DFT results

With r²SCAN, we obtain for NaCl-type SnS a shear modulus (Hill average) of 34.21 GPa, a Young's modulus (Hill average) of 86.52 GPa, an elastic constant C11 of 149.4 GPa, an elastic constant C12 of 17.11 GPa, an elastic constant C44 of 21.27 GPa and a Poisson's ratio (Hill average) of 0.264. As measured, SnS (Pnma) has a shear modulus of 14.5 GPa (ultrasonic pulse echo), a Young's modulus of 39.6 GPa (ultrasonic pulse echo) and a Poisson's ratio of 0.37 (ultrasonic pulse echo).
Calculations on ZnHgSeTe (R3m, #160) with Stillinger-Weber (force field) yield a shear modulus (Hill average) of 19.12 GPa, a Young's modulus (Hill average) of 51.45 GPa, an elastic constant C11 of 77.19 GPa, an elastic constant C12 of 41.52 GPa, an elastic constant C13 of 42.48 GPa and an elastic constant C33 of 94.37 GPa.
Calculations on ZrCaC$_{4}$ (P$\bar{1}$, #2) (ordering with P$\bar{1}$ symmetry, 50% of pairs unlike) with PET-OMat-S (machine-learned potential) yield a shear modulus (Hill average) of 44.58 GPa, a Young's modulus (Hill average) of 116.7 GPa, a highest zone-centre vibration of the computed cell of 1644 cm⁻¹, an energy relative to the C2/m order of -0.468 meV/atom, a Poisson's ratio (Hill average) of 0.309 and a longitudinal speed of sound in a polycrystal of 6.522 km/s.
Calculations on B$_{3}$BiAsSb (P3m1, #156) with PET-OMat-S (machine-learned potential) yield a shear modulus (Hill average) of 74.73 GPa, a Young's modulus (Hill average) of 178.5 GPa, an elastic constant C11 of 202.2 GPa, an elastic constant C12 of 47.35 GPa, an elastic constant C13 of 39.02 GPa and an elastic constant C33 of 220.4 GPa.
Calculations on Ti3NbSi2Ge2 (Pmmm) with PET-OMAD-S (machine-learned potential) yield a shear modulus (Hill average) of 43.57 GPa, a Young's modulus (Hill average) of 118.0 GPa, a Poisson's ratio (Hill average) of 0.354, a longitudinal speed of sound in a polycrystal of 5.671 km/s, a transverse speed of sound in a polycrystal of 2.698 km/s and an elastic Debye temperature of 364.9 K.
Calculations on In2GaPAs2 (P-4m2) with GGA-PBEsol yield a shear modulus (Hill average) of 31.81 GPa, a Young's modulus (Hill average) of 81.64 GPa, an elastic constant C11 of 110.8 GPa, an elastic constant C12 of 28.27 GPa, an elastic constant C13 of 48.45 GPa and an elastic constant C33 of 92.51 GPa.
With r2SCAN+SOC, we obtain for SnCs$_{2}$I$_{6}$ (Fm$\bar{3}$m, #225) a shear modulus (Hill average) of 5.37 GPa, a Young's modulus (Hill average) of 13.68 GPa, an elastic constant C11 of 14.64 GPa, an elastic constant C12 of 7.79 GPa, an elastic constant C44 of 7.26 GPa and a Poisson's ratio (Hill average) of 0.274.
With PET-MAD-S 1.6 (machine-learned potential), we obtain for Al5P3As2 (I-4m2) a shear modulus (Hill average) of 44.28 GPa, a Young's modulus (Hill average) of 110.7 GPa, an elastic constant C11 of 141.4 GPa, an elastic constant C12 of 26.07 GPa, an elastic constant C13 of 54.27 GPa and an elastic constant C33 of 113.5 GPa.
With PET-OMat-S (machine-learned potential), we obtain for Co$_{3}$MnLi$_{2}$O$_{8}$ (R3m, #160) a shear modulus (Hill average) of 57.49 GPa, a Young's modulus (Hill average) of 147.6 GPa, an elastic constant C11 of 237.2 GPa, an elastic constant C12 of 84.62 GPa, an elastic constant C13 of 57.33 GPa and an elastic constant C33 of 170.9 GPa.
With r²SCAN, we obtain for Mg₃SSeTe (No. 156) a shear modulus (Hill average) of 16.52 GPa, a Young's modulus (Hill average) of 44.34 GPa, an elastic constant C11 of 70.75 GPa, an elastic constant C12 of 37.34 GPa and an elastic constant C13 of 31.02 GPa.
With r²SCAN, we obtain for B1 AlN a shear modulus (Hill average) of 243.5 GPa, a Young's modulus (Hill average) of 565.6 GPa, an energy relative to the wurtzite structure of 165.6 meV/atom, a Poisson's ratio (Hill average) of 0.162 and a longitudinal speed of sound in a polycrystal of 12.06 km/s. Experiment gives AlN (P63mc) a shear modulus of 131 GPa (ceramic, average over several tests, plate impact tests), a Poisson's ratio of 0.238 (ceramic) and a longitudinal speed of sound of 11.27 km/s. Experiment gives AlN (hexagonal, P63mc) a Young's modulus of 330 GPa.
With PET-OMat-S (machine-learned potential), we obtain for BiAlMn$_{2}$ (Pmn2$_{1}$, #31) a shear modulus (Hill average) of 24.38 GPa, a Young's modulus (Hill average) of 63.27 GPa, a Poisson's ratio (Hill average) of 0.297, a longitudinal speed of sound in a polycrystal of 3.204 km/s, a transverse speed of sound in a polycrystal of 1.720 km/s and an elastic Debye temperature of 220.6 K.
With PET-OMAD-S (machine-learned potential), we obtain for ZrSF$_{2}$ (P4/mmm, #123) a shear modulus (Hill average) of 41.10 GPa, a Young's modulus (Hill average) of 107.2 GPa, an elastic constant C11 of 220.9 GPa, an elastic constant C12 of 10.57 GPa, an elastic constant C13 of 14.11 GPa and an elastic constant C33 of 317.2 GPa.
Calculations on K4SnTe4 (P-43m) with GGA-PBE yield a shear modulus (Hill average) of 5.49 GPa, a Young's modulus (Hill average) of 14.44 GPa, an elastic constant C11 of 24.76 GPa, an elastic constant C12 of 7.22 GPa and an elastic constant C44 of 3.97 GPa.
With SevenNet-l3i5 (machine-learned potential), we obtain for ZnMnMg$_{2}$O$_{4}$ (P4mm, #99) (remark: not the ground state) a shear modulus (Hill average) of 65.36 GPa, a Young's modulus (Hill average) of 168.6 GPa, an elastic constant C11 of 236.7 GPa, an elastic constant C12 of 72.07 GPa, an elastic constant C13 of 98.17 GPa and an elastic constant C33 of 194.1 GPa.
Calculations on 2H-GaSb with revPBE yield a shear modulus (Hill average) of 28.06 GPa, a Young's modulus (Hill average) of 68.81 GPa, an elastic constant C11 of 80.66 GPa, an elastic constant C12 of 24.10 GPa, an elastic constant C13 of 17.94 GPa and an elastic constant C33 of 95.99 GPa. Measurements on GaSb (F-43m) find a shear modulus of 34 GPa (polycrystal, 298 K) and a Young's modulus of 85 GPa (polycrystal, 298 K).